HSE06-D3(BJ)//r2SCAN+rVV10 run on amorphous SiO2 surface with 4.1 OH groups per square nanometer, reaction O-H* + SiH3(NiPr2) → O-SiH2(NiPr2)* + H2 (first ligand exchange), computational cell spanning 1.45 nm^2 (remark: not checked against measurements; one patch of a glass that a learned potential made) finished: adsorption energy before reaction (negative if bound) = -0.97 eV, reaction energy (from the separated reactants to the separated products) = -1.67 eV, reaction energy (from the separated reactants to the separated products, at the best site found) = -1.75 eV, reaction energy (from the separated reactants to the adsorbed products, before desorption) = -1.45 eV